compound, symmetry, case, theory, remark, result, lab value
LaVMo2, P2/m, -, DFT-PBE, -, electronic DOS in a window of about ±0.2 eV centered on the Fermi energy 1.058 states/eV per atom; ⟨vF⟩ 3.245 10⁵ m/s, -
ReMoS3Se, P3m1, -, r2SCAN+rVV10, -, electronic DOS in a window of about ±0.2 eV centered on the Fermi energy 0.403 states/eV per atom, -
B2 ScAl, Pm-3m, -, rev-vdW-DF2, -, electronic DOS in a window of about ±0.2 eV centered on the Fermi energy 0.422 states/eV per atom; ⟨vF⟩ 4.449 10⁵ m/s; polycrystalline shear modulus in the Voigt-Reuss-Hill approximation 39.62 GPa; Young's modulus E in the Hill approximation 101.4 GPa; elastic modulus C11 90.40 GPa; elastic modulus C12 69.69 GPa, -
ordered MnP0.5As0.5, Pmn21, "+3% biaxial strain in the (001) plane, other dimensions held", DFT-PBE, "doubtful: the average over energy may be far from the value at the Fermi level itself, and can even change the other way", electronic DOS in a window of about ±0.2 eV centered on the Fermi energy 0.553 states/eV per atom, -
W, Im-3m, -, DFT-PBE, -, electronic DOS in a window of about ±0.2 eV centered on the Fermi energy 0.459 states/eV per atom; ⟨vF⟩ 8.012 10⁵ m/s; polycrystalline shear modulus in the Voigt-Reuss-Hill approximation 150.0 GPa; Young's modulus E in the Hill approximation 386.5 GPa; elastic modulus C11 514.3 GPa; elastic modulus C12 199.3 GPa, "shear modulus = 150 GPa, Young's modulus = 405 GPa (wire), C11 = 523.3 GPa (single crystal, 298 K), C12 = 198 GPa (cubic, single crystal, 293 K)"
Na3Ag2, P4/mmm, -, r2SCAN+D3(BJ), -, electronic DOS in a window of about ±0.2 eV centered on the Fermi energy 0.266 states/eV per atom, -
TaHf5, P-62m, -, DFT-PBE, -, electronic DOS in a window of about ±0.2 eV centered on the Fermi energy 1.158 states/eV per atom, -
Al2NAs, Pmn21, "+2% uniaxial strain along [100], other dimensions held", DFT (LDA), -, electronic DOS in a window of about ±0.2 eV centered on the Fermi energy 0.072 states/eV per atom; total energy per atom referenced to zero strain 3.006 meV/atom; uniaxial stress σ (positive in tension) 3.218 GPa, -
TiHf3C3N, R3m, -, DFT-PBEsol, -, electronic DOS in a window of about ±0.2 eV centered on the Fermi energy 0.194 states/eV per atom, -
TiNbCN, P3m1, -, DFT-PBEsol, -, electronic DOS in a window of about ±0.2 eV centered on the Fermi energy 0.575 states/eV per atom, -
L12 Pd3Au, Pm-3m, -2% biaxial strain in the (110) plane, DFT-r2SCAN, -, electronic DOS in a window of about ±0.2 eV centered on the Fermi energy 1.155 states/eV per atom; total energy per atom referenced to zero strain 9.418 meV/atom; direction-averaged in-plane stress σip (positive for tension) -4.639 GPa, -
TiCu, P3m1, -, DFT-PBE, -, electronic DOS in a window of about ±0.2 eV centered on the Fermi energy 0.932 states/eV per atom, -
La2TiScO6, P4/mmm, -, MS2, -, electronic DOS in a window of about ±0.2 eV centered on the Fermi energy 0.390 states/eV per atom, -
ordered LiGa0.5Al1.5, Pmmm, -, PBE+D3(BJ), -, electronic DOS in a window of about ±0.2 eV centered on the Fermi energy 0.329 states/eV per atom, -
Tl2Ga2SbBi3, Pm, -, WC, -, electronic DOS in a window of about ±0.2 eV centered on the Fermi energy 0.481 states/eV per atom, -
GeSiBi2Cl2, Pmm2, -, PBEsol+D3(BJ), doubtful, electronic DOS in a window of about ±0.2 eV centered on the Fermi energy 0.326 states/eV per atom, -
Fe2CoNi, P-6m2, -, MS2, -, electronic DOS in a window of about ±0.2 eV centered on the Fermi energy 0.947 states/eV per atom; ⟨vF⟩ 2.740 10⁵ m/s; near-EF spin polarization -66.60 %; maximum local spin moment 2.522 μ_B, -
Sr2MgReO6, Fm-3m, -, DFT-r2SCAN, -, electronic DOS in a window of about ±0.2 eV centered on the Fermi energy 0.337 states/eV per atom; near-EF spin polarization 99.61 %; maximum local spin moment 0.475 μ_B, -
β-FeSe, P4/nmm, -, DFT (LDA), not the ground state; doubtful, electronic DOS in a window of about ±0.2 eV centered on the Fermi energy 0.707 states/eV per atom; ⟨vF⟩ 2.678 10⁵ m/s, -
RhAg2Cu2Al5, Cm, +3% shear strain between [001] and [010], DFT-PBE, -, electronic DOS in a window of about ±0.2 eV centered on the Fermi energy 0.262 states/eV per atom; total energy per atom referenced to zero strain 2.071 meV/atom; σ_shear 1.409 GPa, -
ordered Ta0.2Nb0.8N, P-6m2, -, optB88-vdW, -, electronic DOS in a window of about ±0.2 eV centered on the Fermi energy 0.102 states/eV per atom, -
Ga3BAs4, R3m, on the lattice of In3BAs4, DFT-PBEsol, doubtful, electronic DOS in a window of about ±0.2 eV centered on the Fermi energy 0.026 states/eV per atom, -
Pb2SnRuO6, P4/mmm, -, WC, doubtful, electronic DOS in a window of about ±0.2 eV centered on the Fermi energy 0.356 states/eV per atom; maximum local spin moment 0.782 μ_B, -
WReS4, -, "2D sheet, +1% uniaxial strain along a shortest lattice vector", DFT-r2SCAN, -, electronic DOS in a window of about ±0.2 eV centered on the Fermi energy 0.477 states/eV per atom; total energy per atom referenced to zero strain -0.439 meV/atom; uniaxial stress as force per unit width (positive for tension) 0.346 N/m, -
YAl2, Fd-3m, -, rSCAN, -, electronic DOS in a window of about ±0.2 eV centered on the Fermi energy 0.577 states/eV per atom, -
NbWO5, I4mm, -, DFT-r2SCAN, -, electronic DOS in a window of about ±0.2 eV centered on the Fermi energy 0.269 states/eV per atom, -
B1 HfN, -, -, DFT (LDA), -, electronic DOS in a window of about ±0.2 eV centered on the Fermi energy 0.293 states/eV per atom; ⟨vF⟩ 11.22 10⁵ m/s, -
TiIn, P4/mmm, +1.5% uniaxial strain along [100], LAK, -, electronic DOS in a window of about ±0.2 eV centered on the Fermi energy 0.659 states/eV per atom; ⟨vF⟩ 4.357 10⁵ m/s, -
hcp Cu, -, -, DFT-PBE, -, electronic DOS in a window of about ±0.2 eV centered on the Fermi energy 0.328 states/eV per atom; ⟨vF⟩ 10.11 10⁵ m/s, -
rock salt ZrN, Fm-3m, +2% uniaxial strain along [110], DFT-r2SCAN, -, electronic DOS in a window of about ±0.2 eV centered on the Fermi energy 0.314 states/eV per atom; ⟨vF⟩ 10.55 10⁵ m/s, -
Hf2TiSe3Te3, -, "2D sheet, +1.5% biaxial strain in its plane", DFT-PBE, doubtful, electronic DOS in a window of about ±0.2 eV centered on the Fermi energy 0.221 states/eV per atom, -
ordered Hf0.5Zr0.5MoN2, Pmm2, +2% biaxial strain in the (001) plane, DFT (LDA), -, electronic DOS in a window of about ±0.2 eV centered on the Fermi energy 0.325 states/eV per atom, -